DFT results

rhombohedral CaMg<sub>2</sub>Au<sub>2</sub>Zn<sub>2</sub> intermetallic in R-3m was studied in r2SCAN, where its volume equals 20.3 Å3/atom.

monoclinic NbWMo intermetallic in C2/m was studied in r2SCAN, where its formation energy equals -0.07 eV atom⁻¹.